First-principles data

Within r2SCANh, Ag15InAl16Te8S24 in P1 is found to have a calculated band gap with spin-orbit coupling of 1.95 eV. The (0001) surface of RhCu3H in P3m1 was studied in r²SCAN, where its adsorption energy of whole CH4 in r2SCAN equals -0.19 eV. Within r²SCAN, AlNbO4 in P3121 (spin-restricted) is found to have a calculated least direct gap of 5.61 eV. MoFeP in P4/nmm was studied in r²SCAN, where its largest atomic moment equals 0.50 μB, its magnetisation equals 0.03 T, its size of the spin polarisation at Fermi level equals 6 % and its lead of parallel spins over the best other order equals -7 meV per magnetic atom. MgOsB2(101) surface in Pnma was studied in r²SCAN, where its work function equals 3.64 eV. Within HSE06, Gd3Lu5Sc2H10O10 in P-4m2 is found to have a net magnetic moment of 0.00 μB/atom. Within r²SCAN, Hf2N2Te in P63/mmc is found to have a formation energy of -1.31 eV/atom. Within r2SCAN+D4, Ti2Sb3Se2S2 in P-1 is found to have a density of 4.97 g/cm³, an energy above competing phases of 19 meV/atom and a states at Fermi level of 0.22 per eV per atom.